Calculated properties

formula & symmetry & system & functional & result & lab value \\
\hline
SnGe$_{4}$Te$_{5}$ & No. 8 & +1.2% biaxial strain in the (001) plane & r2SCAN meta-GGA & lattice constant a 7.443 Å; lattice constant b 21.52 Å; lattice constant c 4.413 Å; density 5.919 g/cm³; mean distance to the nearest neighbour 2.853 Å; shortest distance from Te to its first shell of neighbours 2.822 Å & - \\
L10 NiFe & - & +1.6% uniaxial strain along [001] & DFT (PBEsol) & lattice constant a 2.453 Å; lattice constant c 3.590 Å; density 8.803 g/cm³; mean distance to the nearest neighbour 2.453 Å; shortest distance from Fe to its first shell of neighbours 2.453 Å; longest distance from Fe to its first shell of neighbours 2.496 Å & unstrained NiFe (tetrataenite, P4/mmm): a = 2.533, c = 3.582 Å (X-ray diffraction), density 8.28 g/cm³ \\
ZrOHCl & No. 25 & +1.6% biaxial strain in the (001) plane & DFT (PBE) & lattice constant a 3.139 Å; lattice constant b 3.379 Å; lattice constant c 5.536 Å; density 4.063 g/cm³; mean distance to the nearest neighbour 1.711 Å; strain normal to the (001) plane -0.732 % & - \\
rubidium silver vanadium fluoride (RbAgVF$_{6}$) & No. 74 & - & PBE+U & lattice constant a 7.531 Å; lattice constant b 7.652 Å; lattice constant c 10.70 Å & - \\
Ti$_{3}$HfCN$_{3}$ & No. 38 & +2.25% biaxial strain in the (100) plane & DFT (PBE) & lattice constant a 3.048 Å; lattice constant b 8.896 Å; lattice constant c 6.303 Å; density 7.309 g/cm³; mean distance to the nearest neighbour 2.169 Å; shortest distance from N to its first shell of neighbours 2.166 Å & - \\
strontium manganese oxide (Sr$_{2}$MnO$_{3}$) & No. 15 & - & PBE+U & lattice constant a 5.765 Å; lattice constant b 11.18 Å; lattice constant c 12.09 Å; β of the conventional cell 94.10 ° & - \\
silver cadmium aluminum sulfide (AgCd$_{2}$AlS$_{4}$) & No. 31 & +3% biaxial strain in the (001) plane & DFT (PBEsol) & lattice constant a 8.288 Å; lattice constant b 7.073 Å; lattice constant c 6.402 Å; density 4.317 g/cm³; mean distance to the nearest neighbour 2.375 Å; shortest distance from S to its first shell of neighbours 2.264 Å & - \\
tantalum tungsten sulfide (TaWS$_{4}$) & No. 187 & at 1 GPa & PBE+D3(BJ) & lattice constant a 3.218 Å; lattice constant c 11.89 Å; density 7.678 g/cm³; mean distance to the nearest neighbour 2.433 Å; mean distance from the Ta site to its 6 nearest neighbours 2.448 Å & - \\
magnesium cadmium telluride (MgCdTe$_{2}$) & No. 156 & - & DFT (PBE) & lattice constant a 4.643 Å; lattice constant c 7.577 Å; density 4.600 g/cm³; mean distance to the nearest neighbour 2.833 Å & - \\
yttrium silver vanadium oxide (YAgV$_{3}$O$_{8}$) & No. 156 & - & PBE+U & lattice constant a 5.891 Å; lattice constant c 5.383 Å & - \\
WS2 & P63/mmc & -3% biaxial strain in the (0001) plane & PBE+D3(BJ) & lattice constant a 3.059 Å; lattice constant c 12.26 Å; density 8.292 g/cm³; mean distance to the nearest neighbour 2.390 Å; shortest distance from W to its first shell of neighbours 2.390 Å; longest distance from W to its first shell of neighbours 2.390 Å & unstrained WS2 (2H, P63/mmc): a = 3.154 Å; unstrained WS2 (molybdenite, P63/mmc): density 7.7325 g/cm³ (299 K, X-ray diffraction) \\
lead copper tungsten oxide (Pb$_{2}$CuWO$_{6}$) & No. 87 & - & DFT (PBEsol) & lattice constant a 5.322 Å; lattice constant c 8.888 Å; density 9.995 g/cm³; mean distance to the nearest neighbour 2.075 Å & - \\